Computed values

Np2P2H in Ibam by r²SCAN => formation energy per atom -1.22 eV per atom
Hf$_2$(O$_2$)(PO$_4$)$_2$ in Cmce by r²SCAN => formation energy per atom -2.84 eV per atom
Cs2Zn2O3 in C2/m by HSE06 => formation energy per atom -1.23 eV per atom
Lu$_2$W$_3$O$_{12}$ in R$\bar{3}$c by r²SCAN => formation energy per atom -2.83 eV per atom